initially bare Cu(110), after adsorbing 1.4 F per nm², reaction F(g) → F(surface), 0.72 nm² cell
functional: rev-vdW-DF2//r2SCAN+rVV10
remark: r2SCAN+rVV10 missed its lab check
integral reaction energy at this coverage, averaged from zero coverage: -4.32 eV

H-terminated Si(111) (one H per top Si atom) with 3.5 HCl per nm² adsorbed, reaction HCl(g) → HCl(surface, split or whole), 1.15 nm^2 surface supercell
functional: HSE06//r2SCAN+rVV10
remark: r2SCAN+rVV10 missed its lab check on metals; a rebuilt layer, which a real surface needn't reach
integral reaction energy at this coverage, averaged from zero coverage: -0.47 eV
mean ΔE_rxn from 2.6 nm⁻² up to this coverage: -0.74 eV